Simulation summary

Al₄AsSb₃ in P-4m2 (uniaxial strain ∥ [100]: -1%) was studied in DFT (r2SCAN) (remark: without LO-TO splitting), where its ω_max(Γ) equals 357 cm⁻¹.

SnMnCu₂SSe₃ in Cm was studied in DFT (PBEsol) (remark: without LO-TO splitting), where its ω_max(Γ) equals 308 cm⁻¹.

Within DFT (PBEsol), TiBa₃Se₅ in I4/mcm (remark: without LO-TO splitting) is found to have an ω_max(Γ) of 370 cm⁻¹.

Within PET-OMat-S (machine-learned potential), ZnSbTe in Pmn2₁ (remark: without LO-TO splitting) is found to have an ω_max(Γ) of 160 cm⁻¹.

ZnHg₃S₂Se₂ in Cmm2 was studied in PET-OMAD-S (machine-learned potential) (remark: without LO-TO splitting), where its ω_max(Γ) equals 275 cm⁻¹.

Hg₂SeS in C2/m (using the Pb₂SeS cell parameters) was studied in DFT (r2SCAN) (remark: without LO-TO splitting), where its ω_max(Γ) equals 334 cm⁻¹.

Within MACE-MPA-0+D3(BJ) (machine-learned potential), Ca2LaTaO6 in P21/c (remark: without LO-TO splitting) is found to have an ω_max(Γ) of 747 cm⁻¹.

Cu3NbS2Te2 in Cmm2 was studied in DFT (PBEsol) (remark: without LO-TO splitting), where its ω_max(Γ) equals 415 cm⁻¹.

Within MACE-MPA-0 (machine-learned potential), InHfTaC in P-3m1 (remark: without LO-TO splitting) is found to have an ω_max(Γ) of 540 cm⁻¹.

MgScSe2 in R-3m was studied in DFT (PBEsol) (remark: without LO-TO splitting), where its ω_max(Γ) equals 268 cm⁻¹.

InGaZnO4 in R3m was studied in DFT (r2SCAN) (remark: without LO-TO splitting), where its ω_max(Γ) equals 648 cm⁻¹.

Within PET-OMAD-S (machine-learned potential), SnAgF₆ in P-1 ((001) plane strained biaxially by -1.5%) (remark: without LO-TO splitting) is found to have an ω_max(Γ) of 579 cm⁻¹.